DFT results

amorphous In-Zn-O with In:Zn = 1:1, hydroxyl's O at an O vacancy holding two H (charge +2) / HSE06 ΔSCF on r2SCAN geometries (remark: a learned potential made the glass; without the cell's charged background, about 0.2 eV higher per unit of positive charge; some sites aren't minima in HSE06; some sites include a lasting rearrangement of the glass) / O 1s core-level shift (CLS) averaged over 7 sites and referenced to the mean O binding energy in the defect-free film: 1.53 eV / lowest of 7 site-resolved oxygen 1s binding-energy shifts, with the oxygen mean in the defect-free film taken as zero: 1.35 eV / O 1s core-level binding energy shift relative to the O average in the defect-free film (maximum over 7 sites): 1.92 eV
amorphous HfO2 on amorphous InGa3Zn2O8, O atom (bonded to 2 Ga at 1.84 to 1.93 Å and 1 Hf at 2.14 Å; 3.2 Å from the defect's centre; 0.6 Å into the amorphous InGa3Zn2O8 from the interface) at a Ga vacancy with added H (charge -2; 3.0 Å into the amorphous InGa3Zn2O8 from the interface) in a stack / r2SCAN ΔSCF on HSE06 geometries (remark: atoms' shifts narrowly missed their lab check; one small model of the interface; includes a wider rearrangement of the stack; an unsure alignment) / O 1s chemical shift from the average binding energy in the bulk-like region of the amorphous InGa3Zn2O8 in the absence of the defect: -0.38 eV
bare Ni(111), O atom (in CO; bonded to C) of reacted Mo(CO)6 (split into C5MoO5 (on Ni) and CO (on Ni)), coverage 1.20 per nm² / r2SCAN ΔSCF on r2SCAN+rVV10 geometries (remark: not checked against measurements; other products may be lower) / core-level shift (CLS) of O 1s, after addition of the surface's pre-adsorption work function, with respect to O bound to C in the free hexacarbonylmolybdenum(0) molecule: -4.14 eV / initial-state part of the O 1s shift (relative to O bonded to C in gaseous hexacarbonylmolybdenum, after adding the adsorbate-free surface's work function): -1.15 eV / final-state (screening) part of the O 1s shift (relative to O bonded to C in gaseous hexacarbonylmolybdenum, after adding the adsorbate-free surface's work function): -2.99 eV
adsorbate-free (100) surface of Si0.5Ge0.5 with p(2×2)-ordered tilted dimers, O atom (bonded to C) of intact adsorbed CO, adsorbed at an areal density of 0.82/nm² / HSE06 ΔSCF on r2SCAN+rVV10 geometries (remark: not checked against measurements; one random arrangement of the alloy; less sure, as electrons probably drifted into a level that the hole pulls down) / ΔBE(O 1s) vs. O bonded to C in CO(g): -4.19 eV